Simulation summary

r2SCAN on HSE06 geometries run on AlN, Ir replacing Al, charge 0, spin 1, about C3v symmetry, nucleus: N with 4 Al at 1.87 to 1.90 Å, 4.79 Å from the atom with the most spin, mean of 6 alike finished: quadrupole coupling eQVzz/h of ¹⁴N = -0.27 MHz, net spin on the atom (in its Voronoi cell) = 0.011 electrons